Simulation summary

formula; functional; remark; migration barrier [eV]
diffusion of the pair of substitutional S and a vacancy on Co sites in bulk fluorite CoSi2; DFT (PBEsol); "not checked against measurements; a path might leave an antisite behind"; 2.35